DFT results

Q: What does DFT (PBEsol) give for ZrRuCoGe (P4_2/mmc, tetragonal)?
A: The magnetic moment per atom is 0.24 Bohr magnetons per atom.